Simulation summary

Q: What does r²SCAN give for a two-dimensional (2D) nanosheet of HfZrTi2Se8?
A: The electron affinity is 5.40 eV.

Task: estimate the SevenNet-0 (machine-learned potential) result for Rh5Cu(110) surface (P4/mmm, tetragonal) (thickness t = 3.8 Å).
Answer: surface energy 1.60 J/m2

Task: estimate the r²SCAN+SOC result for Pt2Bi3Te (P-3, trigonal).
Answer: density of states within about 0.4 eV of the Fermi level 0.453 states/eV per atom

Q: What does r²SCAN give for Ti3Sn(100) surface (I4/mmm, tetragonal) (thickness t = 4.0 Å)?
A: The mean distance to the nearest neighbour is 2.768 Å, the distance between the film's outermost nuclei is 2.230 Å and the shortest distance between two atoms is 2.711 Å.

Task: estimate the GGA-PBEsol result for Nb3Mo2CrN6 (C2/m, monoclinic) (remark: not the ground state; doubtful).
Answer: mean distance from N to its 6 nearest neighbours 2.166 Å

Task: estimate the r²SCAN+D3(BJ) result for VO(100) surface (P4/nmm, tetragonal) (thickness t = 7.0 Å).
Answer: surface energy 1.75 J/m2

Q: What does optB88-vdW give for Mg substituting for Mo in MoAl5 (R-3c) (1 in 8) (remark: doubtful: it includes the strain energy of another functional's geometry)?
A: The substitution energy is 2.45 eV.

Task: estimate the HSE12s result for MgSnFeF6(100) surface (C2, monoclinic) (thickness t = 5.3 Å).
Answer: net moment 0.44 μB/atom

Task: estimate the GGA-PBEsol result for FeGeO3 clinopyroxene(001) surface (thickness t = 10.0 Å).
Answer: net moment 0.80 μB/atom

Task: estimate the HSE result for Hf7TiC8 (R-3m).
Answer: density of states within about 0.4 eV of the Fermi level 0.101 states/eV per atom

Q: What does optPBE-vdW give for Sb substituting for Sn in GeSi3C3Sn (Pm) (1 in 4) (remark: doubtful: it includes the strain energy of another functional's geometry)?
A: The substitution energy is 1.03 eV.

Q: What does GGA-PBEsol give for SrAg2Zn (R3m, rhombohedral)?
A: The energy of formation is -0.18 eV/atom.

Q: What does r²SCAN+SOC give for CsRbCd2As2 (P4mm, tetragonal)?
A: The volume is 31.0 Å³/atom.

Q: What does r²SCAN+D3(BJ) give for Te substituting for Cl (site 2 of 3) in TiN3Cl3 (P-1) (1 in 12)?
A: The lattice constant a is 5.825 Å, the lattice constant b is 6.617 Å, the lattice constant c is 7.755 Å, the mean distance from the doped site to its nearest neighbour is 2.615 Å and the change in volume per atom is 4.315 %.

Task: estimate the N12-SX result for Cs2MgCl4(100) surface (I4/mmm, tetragonal) (thickness t = 7.6 Å).
Answer: ionization energy 6.33 eV

Task: estimate the HISS result for Ti3Mo3Al2(10-10) surface (R32, rhombohedral) (thickness t = 8.1 Å).
Answer: work function 3.93 eV

Q: What does optPBE-vdW give for a neutral Va_{Nb} center (site 5 of 5) in Nb12Al3Sn (Pmmm, orthorhombic) (supercell size: 32 atoms, reference: pure elements) (remark: doubtful: it includes the strain energy of another functional's geometry)?
A: The defect formation energy is 1.99 eV.

Q: What does r²SCAN give for the (11-20) surface of Zr4GaSnC2 (P-6m2) (8.3 Å film)?
A: The work function is 3.19 eV.

Q: What does GGA-PBEsol give for the (010) surface of RhSbO4 (P21/c) (9.2 Å film)?
A: The surface energy is 1.37 J/m2.

Task: estimate the r²SCAN result for a Mg_{Ga} center in ScZnGaO4 (Imma, orthorhombic) (substitution level 1/4).
Answer: lattice constant a 5.960 Å, lattice constant b 6.134 Å, lattice constant c 8.525 Å, mean distance from the doped site to its 6 nearest neighbours 2.087 Å and change in volume per atom 0.319 %

Q: What does r²SCAN give for the (110) surface of MnN (I4/m) (15.8 Å film)?
A: The mean distance to the nearest neighbour is 1.789 Å, the distance between the film's outermost nuclei is 14.07 Å and the shortest distance between two atoms is 1.746 Å.

Q: What does r²SCAN give for CrRh5(010) surface (Cmmm, orthorhombic) (thickness t = 22.4 Å)?
A: The mean distance to the nearest neighbour is 2.640 Å, the distance between the film's outermost nuclei is 20.69 Å and the shortest distance between two atoms is 2.589 Å.

Q: What does GGA-PBEsol give for LaYTaNbO8 (C2, monoclinic)?
A: The volume is 12.8 Å³/atom.

Task: estimate the HSE03 result for Ti2TaSi6 (C222, orthorhombic).
Answer: volume 14.1 Å³/atom

Task: estimate the GGA-PBEsol result for Be2GeSiP4 (I-4).
Answer: hole mass (harmonic mean over directions) 0.270 m_e, shear modulus (Hill average) 66.91 GPa, Young's modulus (Hill average) 162.2 GPa, elastic constant C11 159.8 GPa, elastic constant C12 60.31 GPa and elastic constant C13 60.66 GPa

Task: estimate the HSE result for Pb3Hg3SeTe4S (Cm, monoclinic) (remark: doubtful: it includes the strain energy of another functional's geometry).
Answer: energy of mixing from Pb3Hg3SeTe5 and Pb3Hg3SeS5 in the Cm structure 21.53 meV/atom

Q: What does r²SCAN give for a Cl_{S} center in Zr2S (P-3m1, trigonal) (substitution level 1/9)?
A: The density of states within about 0.4 eV of the Fermi level is 0.447 states/eV per atom.

Q: What does r²SCAN+rVV10 give for Ge substituting for Ga in MnAu2Ga (Fm-3m) (1 in 8) (remark: doubtful)?
A: The net spin moment of the cell is 33.73 μB.

Task: estimate the DFT-LDA result for a neutral Ga_{i} center in Sr2Ag3GaAl4 (P-4m2, tetragonal) (supercell size: 30 atoms, reference: pure elements) (remark: doubtful: it includes the strain energy of another functional's geometry).
Answer: defect formation energy 0.51 eV

Q: What does HSE give for a P_{Se} center (site 5 of 7) in Y4ScSe7 (Cm, monoclinic) (substitution level 1/21)?
A: The substitution energy is 0.84 eV.

Q: What does r²SCAN give for a Pb_{Sr} center in BaSrAg2Te2F2 (P4mm, tetragonal) (substitution level 1/4)?
A: The substitution energy is 4.08 eV.

Task: estimate the HSE result for Ti2Ru4PtAl3(11-20) surface (R3m, rhombohedral) (thickness t = 4.3 Å) (remark: doubtful: it includes the strain energy of another functional's geometry).
Answer: surface energy 2.63 J/m2